Calculated properties

Calculations on Mg on Hf's site next to interstitial Li in monoclinic HfO2 [P21/c] (charge 0, spin 1/2, about C1 symmetry, nucleus: O with 1 Li at 1.97 Å and 3 Hf at 2.08 to 2.25 Å, 2.63 Å from the atom with the most spin) with HSE06 (remark: this charge is never the stable one; the sign means little, as η is near 1) yield a quadrupole coupling eQVzz/h of ¹⁷O of 1.88 MHz and a field-gradient asymmetry η of 0.93. With r2SCAN on HSE06 geometries, we obtain for Re_Mg in rock salt MgO (charge +3, spin 1, about D4h symmetry, nucleus: O with 6 Mg at 2.04 to 2.14 Å, 4.68 Å from the atom with the most spin, mean of 8 alike) a quadrupole coupling eQVzz/h of ¹⁷O of -0.27 MHz and a net spin on the atom (in its Voronoi cell) of 0.001 electrons. With r2SCAN on HSE06 geometries, we obtain for O_i-Y_Al in corundum (Al2O3) (charge +2, spin 1, about C1 symmetry, nucleus: O with 3 Al at 1.88 to 2.00 Å and 1 O at 2.16 Å, with the most spin) a quadrupole coupling eQVzz/h of ¹⁷O of -9.70 MHz and a net spin on the atom (in its Voronoi cell) of 0.608 electrons. With r2SCAN on HSE06 geometries, we obtain for Ta_Zr-La_Zr in monoclinic ZrO2 [No. 14] (charge -1, spin 1/2, about C1 symmetry, nucleus: O with 1 Ta at 2.14 Å and 3 Zr at 2.17 to 2.26 Å, 2.14 Å from the atom with the most spin) a quadrupole coupling eQVzz/h of ¹⁷O of -0.97 MHz and a net spin on the atom (in its Voronoi cell) of 0.033 electrons. Calculations on C on O's site next to Mg on Ga's site in β-Ga2O3 [C2/m] (charge 0, spin 1/2, on the O site with 3 Ga at a mean 1.91 Å and the Ga site with 6 O at a mean 2.00 Å, about C1 symmetry, nucleus: O with 3 Ga at 1.84 to 1.91 Å, 2.94 Å from the atom with the most spin) with r2SCAN on HSE06 geometries yield a quadrupole coupling eQVzz/h of ¹⁷O of 6.36 MHz and a net spin on the atom (in its Voronoi cell) of 0.027 electrons. With r2SCAN on HSE06 geometries, we obtain for La on Hf's site next to La on Hf's site in HfSiO4 [I41/amd] (charge -1, spin 1/2, about C2h symmetry, nucleus: O with 1 Si at 1.61 Å and 2 La at 2.33 to 2.38 Å, with the most spin, mean of 2 alike) (remark: the sign means little, as η is near 1) a quadrupole coupling eQVzz/h of ¹⁷O of -3.12 MHz. With HSE06, we obtain for V_O-F_O in zircon-type ZrSiO4 (charge 0, spin 1/2, about Cs symmetry, nucleus: O with 1 Si at 1.63 Å and 2 Zr at 2.14 to 2.26 Å, 3.05 Å from the atom with the most spin, mean of 2 alike) (remark: this charge is never the stable one; the sign means little, as η is near 1) a quadrupole coupling eQVzz/h of ¹⁷O of -2.81 MHz and a field-gradient asymmetry η of 0.93. Calculations on Al on Ti's site next to Mg on Ti's site in rutile TiO2 [P42/mnm] (charge 0, spin 1/2, about C1 symmetry, nucleus: O with 1 Ti at 1.80 Å, 1 Al at 1.85 Å and 1 Mg at 2.04 Å, 2.5 Å from the atom with the most spin) with r2SCAN on HSE06 geometries (remark: a lower, rearranged state exists) yield a quadrupole coupling eQVzz/h of ¹⁷O of 1.56 MHz and a net spin on the atom (in its Voronoi cell) of 0.045 electrons. With HSE06, we obtain for Sr_Hf-Mg_Hf in ZrHfO4 [No. 7] (polar orthorhombic phase, Hf and Zr in alternate (001) planes, charge -1, spin 1/2, about C1 symmetry, nucleus: O with 2 Zr at 2.11 to 2.22 Å, 1 Hf at 2.18 Å, 1 Mg at 2.24 Å and 1 O at 2.40 Å, 3.14 Å from the atom with the most spin) (remark: this charge is never the stable one; the sign means little, as η is near 1) a quadrupole coupling eQVzz/h of ¹⁷O of -1.09 MHz and a field-gradient asymmetry η of 0.91. With PBEsol on HSE06 geometries, we obtain for Y on Ge's site in rutile GeO2 [P42/mnm] (charge +1, spin 1, about C2v symmetry, nucleus: O with 2 Ge at 1.82 Å and 1 Y at 2.11 Å, 2.88 Å from the atom with the most spin, mean of 2 alike) (remark: not a gapped ground state in this method; the sign means little, as η is near 1) a quadrupole coupling eQVzz/h of ¹⁷O of -5.72 MHz.